Simulation summary

At the r2SCAN level, the point defect Vac_O^{0} in AgO (No. 131) (32-atom cell, O-rich) shows a ΔE_f of 0.6 eV.